First-principles data

Formula; Symmetry; Method; Remark; Result
Li₂AuCd₂ intermetallic; C2/m; r2SCAN; -; "volume-specific absorption cross-section σ_abs/V of a small sphere in H₂O (400–700 nm) 38 μm²/μm³; volume-specific absorption cross-section σ_abs/V of a small sphere in H₂O (700–1350 nm) 2.9 μm²/μm³"
SrZn₃In intermetallic; I4mm; r2SCAN; metallic, and in good metals electrons carry most of the heat; "Pugh ratio (K/G) 2.51; longitudinal wave speed cL 3.67 km s⁻¹; shear sound velocity 1.87 km s⁻¹; average sound velocity 2.10 km s⁻¹; θD 223 K; minimum phonon thermal conductivity 0.52 W/(m K)"